Simulation summary

Formula, Case, Theory, Remark, Result
near-surface diffusion of atomic B into the Ru(10-11) slab, "1.5 B atoms/nm², from its most stable site up to 2.15 Å deep to that 2.15 to 4.3 Å deep", r2SCAN+rVV10 + harmonic transition-state theory on rescaled rev-vdW-DF2 geometries and vibrations, not checked against measurements; a host atom moved far off its site, rate constant at 200 °C expressed as log₁₀(k/s⁻¹) -12.9; rate constant at 300 °C expressed as log₁₀(k/s⁻¹) -8.5; rate constant at 400 °C expressed as log₁₀(k/s⁻¹) -5.3
4H-carborundum, "H interstitial defect next to vanadium replacing Si, on the hexagonal site of Si, net spin 2 μB at charge 0 and 1 μB at charge -1, in a metastable form at charge 0", HSE06, -, offset ΔQ of the potential energy curve minima for charge states 0 and -1 2.96 amu^½ Å; maximum ionic displacement between the 0 and -1 charge states 1.54 Å
"lanthanum and niobium co-doped HfO2, antipolar orthorhombic phase (Pbca), at 6.25% and 6.25% of cation sites, respectively", "clamped to the polar phase's (001) plane at 0% biaxial strain, in its own lowest orientation, one quasi-random Hf28La2Nb2O64 cell", HSE06 on r2SCAN+rVV10 geometries, not checked against measurements, energy referenced to the polar Pca21 film -7.2 meV per formula unit
a-InGaZnO (In:Ga:Zn = 3:2:1), "O atom (bonded to 2 In, 1 Ga and 1 Zn; 3.84 Å from the defect) at an O vacancy (charge 0; the missing O was bonded to 1 In, 1 Ga and 2 Zn; nearest metals In at 1.7 Å, Zn at 1.9 Å, Zn at 2.2 Å, Ga at 2.6 Å and In at 3.6 Å)", HSE06 on r2SCAN geometries, such values missed their lab check; a learned potential made the glass; includes a lasting rearrangement of the glass, ¹⁷O quadrupole coupling constant (C_Q) -2.86 MHz